Simulation summary

| compound | symmetry | measured | theory | result |
|---|---|---|---|---|
| VS2 | P63/mmc | - | r2SCAN+rVV10 | magnetic polarization J 0.21 T; Fermi-level spin polarization -29 % |
| trigonal Hg3MnS2F6 | P-3m1 | - | r2SCAN+U+rVV10 | magnetic polarization J 0.16 T |
| tetragonal K2CoBr5 | I4mm | - | r2SCAN+U+rVV10 | magnetic polarization J 0.092 T |
| monoclinic CoSn3 | P21/m | - | DFT-r2SCAN | magnetic polarization J 0.13 T; Fermi-level spin polarization 4 % |
| MnWF6 | R-3 | - | r2SCAN+U | magnetic polarization J 0.30 T |
| tetragonal NiRuRh2 | P4/mmm | - | DFT-r2SCAN | magnetic polarization J 0.26 T; Fermi-level spin polarization -32 % |
| monoclinic Ba2Mg2Ag | C2/c | - | DFT-r2SCAN | magnetic polarization J 0.045 T; Fermi-level spin polarization 9 % |
| L21 Ni2MnSn | - | saturation magnetisation 0.754 T (full Heusler, approximate value) | DFT-r2SCAN | magnetic polarization J 0.95 T; Fermi-level spin polarization -22 % |
| orthorhombic MnGeO | Pmn21 | - | DFT-r2SCAN | magnetic polarization J 1.11 T; Fermi-level spin polarization 32 % |
| TiMn5Al4 | P4/mmm | - | DFT-r2SCAN | magnetic polarization J 1.18 T; Fermi-level spin polarization -18 % |
| orthorhombic CaMnO(BO3) | Pnma | - | r2SCAN+U | magnetic polarization J 0.61 T |
| monoclinic CoNiGa3 | P2/m | - | DFT-r2SCAN | magnetic polarization J 0.037 T; Fermi-level spin polarization 17 % |
| tetragonal WMnCo2 | P4/mmm | - | DFT-r2SCAN | magnetic polarization J 1.53 T; Fermi-level spin polarization 73 % |
| rhombohedral EuPtH6 | R-3m | - | DFT-r2SCAN | magnetic polarization J 1.02 T; Fermi-level spin polarization 100 % |
| rhombohedral Rb4Ac3PuTe8 | R-3m | - | r2SCAN+rVV10 | magnetic polarization J 0.087 T |
| orthorhombic FeCuZn4 | Cmmm | - | DFT-r2SCAN | magnetic polarization J 0.36 T; Fermi-level spin polarization -18 % |